DFT results

## LaScP (space group I4/mmm)
r²SCAN results
density: 5.018 g/cm³
mean distance to the nearest neighbour: 2.922 Å
lattice constant a: 4.243 Å
lattice constant c: 15.79 Å
mean distance from the P site to its 9 nearest neighbours: 3.010 Å